Simulation summary

We ran RPBE on WNi4 (I4/m) (remark: not checked against measurements) and found that its ρλ along the a axis at constant λ is 15.0 ×10⁻¹⁶ Ω m², its resistivity–mean free path product for transport along c, constant-λ approximation is 9.25 ×10⁻¹⁶ Ω m² and its direction-averaged ρ₀λ product (constant mean free path approximation) is 12.4 ×10⁻¹⁶ Ω m².